Calculated properties

compound  space group  method  result
Ni3Pd4  C2/m, monoclinic  HSE06  computed band gap 0.0 eV
Hf3Zr2Ga3  P63/mcm, hexagonal  r²SCAN  occupation n_5d per Hf atom 2.9; occupied Hf 5d band center relative to the Fermi level -1.46 eV; occupation n_4d per Zr atom 3.1; occupied Zr 4d band center relative to the Fermi level -1.68 eV; occupation n_4s per Ga atom 1.1; occupied Ga 4s band center relative to the Fermi level -6.46 eV
Ag3ClF2  Pmmn, orthorhombic  r²SCAN  K 55.8 GPa
RhPdGe  F-43m  r²SCAN  computed band gap 0.0 eV
LaAg2Zn4  I4/mmm  r²SCAN  reflectivity at 450 nm 68 %; reflectivity at 550 nm 66 %; reflectivity at 633 nm 62 %; reflectivity at 650 nm 63 %
NaBiWO4(SeO4)  I-4, tetragonal  r²SCAN  cell volume per atom 13 Å³ per atom
Cu4FeGe2S7  C2, monoclinic  r²SCAN  hydrostatic pressure coefficient of the energy gap -1.6 meV/GPa; computed V(dE_g/dV) 0.14 eV; computed hydrostatic deformation potential of the lowest direct gap (dE/d ln V) 0.20 eV; volume dependence of the magnetic moment, ∂ln m/∂ln V 0.14; K 82.6 GPa
MgZn2IrO6  R3  r²SCAN  distance to the convex hull 53 meV/atom; cohesive energy Ec 4.39 eV atom⁻¹; mass per unit volume 7.02 g cm⁻³; formation energy per atom including spin-orbit coupling -1.516 eV atom⁻¹
Na2US3  C2/m  r²SCAN  U atomic magnetic moment μ(U) 1.94 μ_B
ReOF2  C2/m, monoclinic  HSE06  computed energy gap including spin-orbit interaction 0.00 eV
As3Se4  C2/m, monoclinic  r²SCAN+rVV10  reflectivity at 450 nm 69 %; reflectivity at 550 nm 64 %; reflectivity at 633 nm 62 %; reflectivity at 650 nm 62 %
Pd4AuTe  Cmmm, orthorhombic  r²SCAN  worst-axis ρ0λ 14.5 ×10⁻¹⁶ Ω m²
ordered Sn0.5Ge0.5S  Pmm2, orthorhombic  r²SCAN  average Bader volume of Sn 21.7 Å3; average Bader volume of Ge 19.4 Å3; average Bader volume of S 25.9 Å3
Ti3V3Sn2  R32, rhombohedral  r²SCAN  principal EFG component Vzz at the Ti site 1.21 ×10²¹ V/m²; asymmetry parameter of the electric field gradient at Ti 0.81; magnitude of the Ti quadrupole coupling constant 7.21 MHz; highest Ti NQR frequency 1.44 MHz; principal EFG component Vzz at the V site -1.38 ×10²¹ V/m²; asymmetry parameter of the electric field gradient at V 0.57
MgNi5  Cmmm, orthorhombic  r²SCAN  bulk modulus 164 GPa
C6H3ClN2O4  P21/c, monoclinic  r²SCAN+rVV10  shortest C–H bond length 1.08 angstrom; shortest O–N bond length 1.22 angstrom; C–C nearest-neighbor distance 1.38 angstrom; shortest C–Cl bond length 1.72 angstrom